DFT results

HfTiInN (space group P-3m1) by r²SCAN → heat of formation -1.16 eV atom⁻¹
Cs2F6KW (space group Fm-3m, No. 225) by r2SCAN+D3(BJ)+SOC → heat of formation -2.64 eV atom⁻¹
CHf2Ti2 (space group P-3m1, No. 164) by LAK → heat of formation -0.37 eV atom⁻¹
SeTe2Zn3 (space group P63mc, No. 186) by r2SCAN+D4 → heat of formation -0.62 eV atom⁻¹
GeScSbSe (space group P3m1) by SevenNet-l3i5+D3(BJ) (machine-learned potential) → heat of formation -0.58 eV atom⁻¹
RbBrF2 (space group R-3m) by vdW-DF3-opt1 → heat of formation -1.93 eV atom⁻¹
Br4Cs2I2Te (space group I4/mmm, No. 139) by GGA-PBEsol → heat of formation -1.18 eV atom⁻¹
As2Au2CaSr (space group Imm2, No. 44) by GGA-PBEsol → heat of formation -0.90 eV atom⁻¹
C3N6Y2 (space group C2/m, No. 12) by SCAN (remark: doubtful: it includes the strain energy of another functional's geometry) → heat of formation -1.01 eV atom⁻¹
BiF5Pb (space group C2/c, No. 15) by SevenNet-0 (machine-learned potential) → heat of formation -2.36 eV atom⁻¹
As2C2HfTi3 (space group P3m1, No. 156) by vdW-DF3-opt1 (remark: doubtful: it includes the strain energy of another functional's geometry) → heat of formation -0.99 eV atom⁻¹
BaIn2S2Se2 (space group Cccm, No. 66) by DFT-LDA (remark: doubtful: it includes the strain energy of another functional's geometry) → heat of formation -1.08 eV atom⁻¹
ordered In0.5Al0.5S (space group Cm, No. 8) by r2SCAN+rVV10 → heat of formation -0.99 eV atom⁻¹
AgCsSe (space group P4/nmm, No. 129) by GGA-PBEsol → heat of formation -0.65 eV atom⁻¹
Y2HfN3 (space group P-3m1) by r2SCAN+SOC → heat of formation -1.98 eV atom⁻¹
CdIn4MgO8 (space group F-43m, No. 216) by SCAN (remark: doubtful: it includes the strain energy of another functional's geometry) → heat of formation -1.93 eV atom⁻¹